Computed values

According to BEEF-vdW, TiAuZnGa (Pmmm) has an electronic DOS in a window of about ±0.4 eV centered on the Fermi energy of 0.621 states/eV per atom. According to DFT (PBEsol), ordered ScIn0.8Ga0.2 (P4/mmm) has a bulk modulus B of 76 GPa. At the PBEsol+SOC level, the (101) surface of Pr2O2Te (I4/mmm) (3.8 Å film) shows a total magnetic moment per atom of 0.79 μB per atom. At the DFT (PBEsol) level, TiIrPdCu (110) (F-43m) (10.7-Å-thick slab) shows an electronic DOS in a window of about ±0.2 eV centered on the Fermi energy of 0.460 states/eV per atom. At the SOGGA level, Al substituting for Ge in ordered SrZnGe0.5Sn0.5 (P-6m2) (1 out of 4) (remark: doubtful: it includes the strain energy of another functional's geometry) shows a ΔE_sub of 1.11 eV. At the r2SCAN+SOC level, Zr2Nb (100) (P4/nmm) (8.3-Å-thick slab) shows an electronic DOS in a window of about ±0.2 eV centered on the Fermi energy of 1.313 states/eV per atom. At the PET-OMat-S+D3(BJ) (machine-learned potential) level, Mg4MnSTe4 (I-4) shows a G_H of 10.00 GPa, an isotropic Young's modulus in the Voigt–Reuss–Hill (VRH) scheme of 27.87 GPa, a C11 of 53.93 GPa, a C12 of 37.52 GPa, a C13 of 40.21 GPa and a C33 of 50.34 GPa. According to rVV10, Se substituting for S (site 3 of 6) in ordered SnS1.5Te0.5 (P3m1) (1 out of 18) has a ΔE_sub of 0.27 eV. According to mBEEF, neutral antisite Sb on the Se sublattice in CuSbSe (Pnma) (relative to the pure elements, supercell of 24 atoms) (remark: doubtful: it includes the strain energy of another functional's geometry) has a formation energy of 0.81 eV. According to hybrid DFT (HSE06), neutral antisite Al on the N sublattice in Y9Al3N2 (P-3m1) (relative to the pure elements, supercell of 28 atoms) (remark: doubtful: it includes the strain energy of another functional's geometry) has a formation energy of 7.23 eV. At the DFT (r2SCAN) level, Bi substituting for Al in B2 PdAl (Pm-3m) (1 out of 16) shows an a of 3.086 angstrom, an average distance from the impurity site to the 8 nearest atoms of 2.847 angstrom and an atomic volume change ΔΩ/Ω_0 of 3.461 %. At the MACE-MPA-0 (machine-learned potential) level, MnAlSi (001) (P4/nmm) (22.8-Å-thick slab) shows a surface energy per unit area of 1.60 J/m2. According to DFT (r2SCAN), neutral antisite Si on the Pt sublattice in CoPtSi (F-43m) (24-atom supercell) has a mean outward displacement of first-shell atoms from the defect site of 0.055 angstrom and a maximum change in position of a host atom of 0.101 angstrom. At the DFT (LDA) level, a sheet of AuHS (Aem2) (2 layers) shows a VBM depth below vacuum of 5.01 eV. According to DFT (r2SCAN), a thin (0001)-oriented layer of Mg6Ir2Rh (ca. 8 Å thick, in the ordered crystal's own setting) has an electronic DOS in a window of about ±0.2 eV centered on the Fermi energy of 0.390 states/eV per atom. According to DFT (PBEsol), Fr3KBr2Cl2 (Cmmm) (remark: doubtful) has a direction-averaged hole mass m_h (harmonic mean) of 1.147 mₑ.